DFT results

formula & symmetry & case & theory & remark & result \\
\hline
Ga$_3$As$_2$Sb & R3, no. 146 & neutral Sb interstitial, 24-atom cell, from the pure elements & DFT-HSE06 & doubtful: it includes the strain energy of another functional's geometry & formation enthalpy 3.82 eV \\
Co2Al5 & P63/mmc & neutral Co-on-Al antisite (next to 8 Al and 4 Co), 28-atom cell & DFT-PBEsol & - & D(E) averaged from about 0.4 eV below to about 0.4 eV above E$_F$ 0.498 states/eV per atom; spin polarization near E$_F$ -14.51 %; net spin magnetization integrated over the cell 1.609 μ_B; maximum spin magnetic moment on a single atom 0.972 μ_B \\
W$_2$Mo$_8$Cr & C2/m, no. 12 & (100) slab, 15.3 Å film & r2SCAN+rVV10 & - & D(E) averaged from about 0.2 eV below to about 0.2 eV above E$_F$ 0.714 states/eV per atom \\
Hf$_5$NbRu$_4$ & P4/mmm, no. 123 & (101) slab, 12.6 Å film & DFT-HSE06 & - & calculated energy gap 0.00 eV \\
SnSi$_{13}$ & Imm2, no. 44 & As substitutional on Si (site 1 of 7), 1 in 26 & optB86b-vdW & doubtful: it includes the strain energy of another functional's geometry & energy of substitution 0.54 eV \\
MnCo$_5$Ge$_3$ & P6$_3$/mcm, no. 193 & Ni substitutional on Co (11-fold site), 1 in 20 & DFT-PBEsol & not the ground state & D(E) averaged from about 0.4 eV below to about 0.4 eV above E$_F$ 1.026 states/eV per atom; spin polarization near E$_F$ -14.97 %; net spin magnetization integrated over the cell 14.7 μ_B; maximum spin magnetic moment on a single atom 2.422 μ_B \\
RhGaO$_4$ & I4$_1$md, no. 109 & - & DFT-HSE06 & doubtful: it includes the strain energy of another functional's geometry & formation energy from the elements -0.99 eV atom⁻¹ \\
Sc$_2$PbZrO$_6$ & R3, no. 146 & neutral O-site vacancy (site 2 of 2), 30-atom cell, from the pure elements & MACE-MPA-0 (machine-learned potential) & - & formation enthalpy 4.94 eV \\
TiSbTe & Immm, no. 71 & - & HISS & - & D(E) averaged from about 0.2 eV below to about 0.2 eV above E$_F$ 0.130 states/eV per atom \\
Cu8Al3 & C2/m & (100) surface, 8.0 Å film & DFT-r2SCAN & - & E$_{vac}$ − E$_F$ 4.43 eV \\
Rh$_3$Bi$_2$S$_2$ & R$\bar{3}$m, no. 166 & - & DFT-r2SCAN & - & D(E) averaged from about 0.4 eV below to about 0.4 eV above E$_F$ 0.515 states/eV per atom \\
Nb$_5$Te & C2/m, no. 12 & I substitutional on Te, 1 in 4 & DFT-PBEsol & - & D(E) averaged from about 0.4 eV below to about 0.4 eV above E$_F$ 0.815 states/eV per atom \\
MnCoNi2 & P4/mmm & - & MEAM (force field) & - & single-crystal elastic constant C44 94.58 GPa; Voigt-Reuss-Hill Poisson ratio ν$_{VRH}$ 0.320 \\
InAlPSb & P2221 & As substituting for Sb, 6.25% As & DFT-HSE06 & - & lattice parameter a 6.002 Å; unit-cell parameter b 6.005 Å; unit-cell edge length c 5.987 Å; average distance from the dopant site to its 4 nearest neighbors 2.557 Å; relative change in volume per atom -0.739 % \\
AgIn$_5$ & P4/mmm, no. 123 & (110) slab, 9.2 Å film & DFT-r2SCAN & - & mean distance to the closest neighbouring atom 3.038 Å; slab thickness d between the centres of the outermost atoms 7.405 Å; shortest nearest-neighbor distance 2.847 Å \\
BaCa$_3$Pd & I4mm, no. 107 & neutral Ca-site vacancy (5-fold site), 25-atom cell, from the pure elements & DFT-r2SCAN & - & formation enthalpy 0.95 eV \\
Cu3Au-type PtCu$_3$ & - & Ag substitutional on Pt, 1 in 8 & optB88-vdW & - & D(E) averaged from about 0.4 eV below to about 0.4 eV above E$_F$ 0.391 states/eV per atom \\
Sc$_3$Zr & P6$_3$/mmc, no. 194 & - & TM & doubtful: it includes the strain energy of another functional's geometry & formation energy from the elements 0.01 eV atom⁻¹ \\
YRuGa & P$\bar{6}$m2, no. 187 & neutral Ga-site vacancy, 36-atom cell, from the pure elements & DFT-r2SCAN & - & formation enthalpy 2.01 eV \\
Cd$_8$S$_7$Se & R3m, no. 160 & neutral S interstitial, 48-atom cell, from the pure elements & PET-OMat-S (machine-learned potential) & - & formation enthalpy 1.72 eV \\
PtAuAg$_2$ & Pmm2, no. 25 & Ni substitutional on Ag (next to 6 Ag, 4 Au and 2 Pt), 1 in 16 & DFT-HSE06 & - & D(E) averaged from about 0.4 eV below to about 0.4 eV above E$_F$ 0.305 states/eV per atom \\
FeCo2Pt5Ni2 & P4/mmm & - & EAM (force field) & - & Voigt–Reuss–Hill shear modulus 60.40 GPa; Hill-averaged Young's modulus 166.1 GPa; single-crystal elastic constant C11 322.2 GPa; single-crystal elastic constant C12 157.2 GPa; single-crystal elastic constant C13 201.0 GPa; single-crystal elastic constant C33 241.0 GPa \\
V8Ru & I4/mmm & - & DFT-PBEsol & without LO-TO splitting & top zone-centre optical mode 312 cm^-1 \\
CoRuAg$_3$Cu$_3$ & P2/m, no. 10 & - & DFT-HSE06 & doubtful: it includes the strain energy of another functional's geometry & Co$_2$Ag$_3$Cu$_3$–Ru$_2$Ag$_3$Cu$_3$ mixing energy (R$\bar{3}$m endmembers as reference) -28.79 meV atom⁻¹ \\
Hf2FeIr2CuGa2 & P-4m2 & neutral Ir vacancy (site 1 of 2), 32-atom cell & r2SCAN+rVV10 & - & D(E) averaged from about 0.4 eV below to about 0.4 eV above E$_F$ 0.488 states/eV per atom; spin polarization near E$_F$ 8.15 %; net spin magnetization integrated over the cell 2.998 μ_B; maximum spin magnetic moment on a single atom 1.381 μ_B \\
MoFePtNi & - & film with its surfaces parallel to the (100) planes, about 7 Å thick, with Cr for the outermost Fe & DFT-PBEsol & - & mean distance to the closest neighbouring atom 2.519 Å; distance between the outermost atomic planes 5.721 Å; substituent–host nearest-neighbor distance in the film 2.599 Å \\
Hg$_2$Zn$_3$SeTe$_4$ & R3m, no. 160 & (11$\bar{2}$0) slab, 4.4 Å film & N12 & - & electron affinity (EA) 3.30 eV \\
GaAl3As2P2 & Pm & - & DFT-r2SCAN & - & V/N 21.6 Å3/atom \\
Cu$_2$HfAs$_2$ & P$\bar{3}$m1, no. 164 & S substitutional on As, 1 in 18 & DFT-r2SCAN & - & D(E) averaged from about 0.4 eV below to about 0.4 eV above E$_F$ 0.224 states/eV per atom \\
CsKPdH4 & I-4m2 & (100) surface, 6.1 Å film & DFT-HSE06 & - & slab thickness d between the centres of the outermost atoms 4.574 Å; shortest nearest-neighbor distance 1.628 Å \\
SrAg$_2$In$_5$ & - & film with its surfaces parallel to the (010) planes, about 12 Å thick (on the ordered crystal's own axes), with Ga for the outermost In & DFT-r2SCAN & - & calculated energy gap 0.00 eV \\
CsCd$_4$P$_3$ & P4/mmm, no. 123 & Sn substitutional on P (4-fold site), 1 in 12 & HSE12s & doubtful & net spin magnetization integrated over the cell 1 μ_B \\